Simulation summary

Formula & Space group & Theory & Remark & Result \\
\hline
Zn2PdZr & Pmmn & r²SCAN & - & mean Bader effective charge Q_B of Zr 1.51 e; mean Bader effective charge Q_B of Pd -1.01 e; mean Bader effective charge Q_B of Zn -0.25 e \\
GaRh6Ru & P4/mmm & r²SCAN & - & mean Bader effective charge Q_B of Ru 0.27 e; mean Bader effective charge Q_B of Rh -0.15 e; mean Bader effective charge Q_B of Ga 0.66 e \\
PtSnF6 & C2/m & r2SCAN+rVV10 shifted to the HSE06 gap & - & refractive index at 46° from [001] at a wavelength of 589 nm 1.62; refractive index along the b axis at 589 nm 1.65; principal refractive index at 589 nm (26° from a) 1.68 \\
CaCu3Sn2 & C2/m & r²SCAN & - & bare conduction-electron plasma energy E_p 4.42 eV; lowest bare plasma energy over all polarisations 2.93 eV; lowest plasmon energy ħω_pl 12.90 eV; −ε′/ε″ (633 nm) 0.21; percentage of solar radiation absorbed by an opaque slab 42 %; luminous transmittance T_lum for a 10 nm thin film 33 % \\
Rb2Pb2USe6 & C2/m & r2SCAN+rVV10 & - & hole effective mass along b 0.73 m_0; hole effective mass along a 0.81 m_0; m_h* (⊥ ab plane) 15 m_0 \\
Ga2RuY & Pnma & r²SCAN & - & elastic shear modulus 36.1 GPa; tensile modulus 98.1 GPa; ν 0.36; crystal density 7.39 g/cm^3; B 116 GPa; universal elastic anisotropy (A_U) 1.7 \\
Sc4CNS2 & P-3m1 & r²SCAN & metallic, and in good metals electrons carry most of the heat & Pugh's ratio B/G 1.38; longitudinal acoustic velocity 8.56 km/s; speed of sound (transverse waves) 5.20 km/s; average sound velocity 5.75 km/s; Θ_D 696 K; theoretical minimum κ_L 1.7 W m-1 K-1 \\
Nd2InGe2 & P4/mbm & r²SCAN & metallic, and in good metals electrons carry most of the heat & Pugh's ratio B/G 1.79; longitudinal acoustic velocity 4.01 km/s; speed of sound (transverse waves) 2.27 km/s; average sound velocity 2.52 km/s; Θ_D 257 K; theoretical minimum κ_L 0.56 W m-1 K-1 \\
RbCoPuCl6 & P312 & r2SCAN+U & - & Co local moment -2.69 μB; Pu local moment 4.72 μB; Cl local moment -0.05 μB \\
AlHf3C & Cmcm & r²SCAN & - & B_0 151 GPa \\
Sr2PdZn5 & Cmcm & r²SCAN & - & D(E_F) 0.47 per eV per atom \\
TlBiSe2O8 & R-3 & r²SCAN & - & Bi 6p orbital occupancy per atom 1.1; normalized first moment of the occupied Bi 6p projected density of states about the VBM -4.60 eV; Se 4p orbital occupancy per atom 1.4; normalized first moment of the occupied Se 4p projected density of states about the VBM -5.67 eV; O 2p orbital occupancy per atom 4.9; normalized first moment of the occupied O 2p projected density of states about the VBM -2.65 eV \\
Rh2ScSb & Fm-3m & r²SCAN & - & Im ε_inter at ħω = 0.5 eV 9.4; Im ε_inter at ħω = 0.75 eV 13; Im ε_inter at ħω = 1 eV 11; Im ε_inter at ħω = 1.25 eV 9.3; Im ε_inter at ħω = 1.5 eV 15; Im ε_inter at ħω = 2 eV 12 \\
Cs2Rb2HgSb2 & R-3m & r2SCAN+rVV10 shifted to the HSE06 gap & - & n_o(589 nm) 2.67; refractive index for 589 nm light polarised parallel to the c-axis 4.06 \\
Au3MgBa4 & Pmm2 & r²SCAN & - & N(E_F) with SOC 0.72 per eV per atom \\
Hf8C4N & R-3m & r²SCAN & - & elastic shear modulus 111 GPa; tensile modulus 277 GPa; ν 0.24; crystal density 12.7 g/cm^3; B 180 GPa; universal elastic anisotropy (A_U) 0.37 \\